| formula | space group | theory | result |
|---|---|---|---|
| ZnV4GeC2 | #187 | PBEsol | intrinsic resistivity at 300 K 43.9 micro-ohm cm |
| Zn2Ag2LaBa | #164 | PBEsol | density of states N(E) averaged over approximately EF ± 0.2 eV 0.727 states/eV per atom; shear modulus (VRH average) 14.25 GPa; aggregate Young's modulus Y (VRH) 38.77 GPa; C11 76.06 GPa; C12 48.05 GPa; C13 34.88 GPa |